DFT results

| Crystal | Space group | Functional | Result |
|---|---|---|---|
| CoSb(PO4)2 | P-1 | r²SCAN+U shifted to the HSE06 gap | refractive index at long wavelengths 1.79; electronic permittivity 3.20; refractive index at 589 nm 1.82; birefringence at long wavelengths 0.045; birefringence at 589 nm 0.048; Abbe number 30 |
| Ca$_3$Cl$_4$EuF$_4$ | P4mm | r²SCAN shifted to the HSE06 gap | refractive index at long wavelengths 1.70; electronic permittivity 2.88; refractive index at 589 nm 1.72; birefringence at long wavelengths 0.035; birefringence at 589 nm 0.042; Abbe number 40 |
| L-FOSb | - | r²SCAN+rVV10 shifted to the HSE06 gap | refractive index at long wavelengths 1.97; electronic permittivity 3.86; refractive index at 589 nm 2.02; birefringence at long wavelengths 0.205; birefringence at 589 nm 0.232; Abbe number 25 |
| Rb$_3$CmSb$_2$O$_6$ | P$\bar{3}$m1 | r²SCAN shifted to the HSE06 gap | refractive index at long wavelengths 1.88; electronic permittivity 3.53; refractive index at 589 nm 1.94; birefringence at long wavelengths 0.066; birefringence at 589 nm 0.081; Abbe number 20 |
| C$_7$H$_3$Cl$_2$NO | P$\bar{1}$ | r²SCAN+rVV10 shifted to the HSE06 gap | refractive index at long wavelengths 1.86; electronic permittivity 3.47; refractive index at 589 nm 1.93; birefringence at long wavelengths 0.544; birefringence at 589 nm 0.631; Abbe number 17 |
| K3ReO2(CN)4 | P-1 | r²SCAN shifted to the HSE06 gap | refractive index at long wavelengths 1.71; electronic permittivity 2.93; refractive index at 589 nm 1.75; birefringence at long wavelengths 0.120; birefringence at 589 nm 0.152; Abbe number 26 |
| Ag$_5$F$_8$Na$_3$ | R$\bar{3}$m | r²SCAN shifted to the HSE06 gap | refractive index at long wavelengths 1.69; electronic permittivity 2.85; refractive index at 589 nm 1.73; birefringence at long wavelengths 0.009; birefringence at 589 nm 0.010; onset of direct absorption at 1 per μm 3.45 eV |
| inverse spinel Mn$_2$NiO$_4$ | Imma | r²SCAN+U shifted to the HSE06 gap | refractive index at long wavelengths 2.58; electronic permittivity 6.65; refractive index at 589 nm 3.15; birefringence at long wavelengths 0.057; birefringence at 589 nm 0.777; onset of direct absorption at 1 per μm 1.76 eV |
| GeLi$_2$Se$_4$Zr | P2/m | r²SCAN shifted to the HSE06 gap | refractive index at long wavelengths 3.25; electronic permittivity 10.6; refractive index at 589 nm 4.59; birefringence at long wavelengths 0.716; birefringence at 589 nm 2.930; onset of direct absorption at 1 per μm 1.48 eV |
| B$_3$Na$_2$O$_8$Sb | P2$_1$/c | r²SCAN shifted to the HSE06 gap | refractive index at long wavelengths 1.63; electronic permittivity 2.65; refractive index at 589 nm 1.64; birefringence at long wavelengths 0.049; birefringence at 589 nm 0.052; Abbe number 62 |
| Cl$_{18}$In$_2$Nb$_6$V | R$\bar{3}$ | r²SCAN+U shifted to the HSE06 gap | refractive index at long wavelengths 2.71; electronic permittivity 7.35; refractive index at 589 nm 2.20; birefringence at long wavelengths 0.077; birefringence at 589 nm 0.052; onset of direct absorption at 1 per μm 1.24 eV |
| AlInN$_2$ | Pna2$_1$ | r²SCAN shifted to the HSE06 gap | refractive index at long wavelengths 2.26; electronic permittivity 5.09; refractive index at 589 nm 2.36; birefringence at long wavelengths 0.054; birefringence at 589 nm 0.068; Abbe number 13 |